{"compound": "W4Mo4Cr", "space_group": "Fmmm", "system": "(010) surface, 18.7 Å film", "method": "vdW-DF-C09", "DOS within ~0.2 eV of E_F [states/eV per atom]": 0.695}